Simulation summary

formula  space group  method  atomic volume [Å3/atom]
hexagonal Sn3GaPd2Sc3  P-6, #174  r²SCAN+SOC  20.1